According to r2SCAN meta-GGA, an O atom (bonded to 2 In and 1 Ga; 3.41 Å from the defect) at interstitial H (charge -1; as a hydroxyl; nearest metals In at 2.7 Å, In at 2.8 Å, In at 2.8 Å, Ga at 2.8 Å and Ga at 2.9 Å) in amorphous InGaZnO4 of low density (4.75 g/cm³) (remark: such values missed their lab check; a learned potential made the glass; it may ionize in a larger cell; metals trap two of the electrons, and in HSE06 such forms are almost never as stable as charge +1; includes a lasting rearrangement of the glass; the sign means little, as η is near 1) has a ¹⁷O quadrupole coupling C_Q (eQV_zz/h) of 4.13 MHz and a η (EFG) of 0.97.